DFT results

Calculations on Cu₂GaBS₄ (I4̄, no. 82) with r2SCAN+rVV10 yield a max. principal κL (300 K, BTE, r2SCAN) of 7.92 W m-1 K-1. With hybrid DFT (HSE06), we obtain for BaLa₂O₄ (Fd3̄m, no. 227) a κph at 300 K along the most thermally conductive direction, from the BTE at the HSE06 level of 7.00 W m-1 K-1. With linear response in PBEsol, with spin-orbit coupling, we obtain for Ta3Te2 (I4/mmm) a λ with SOC of 0.47. Calculations on L21 ScCu₂Al with r2SCAN, from the optical spectrum yield a Drude plasma frequency of 5.14 eV.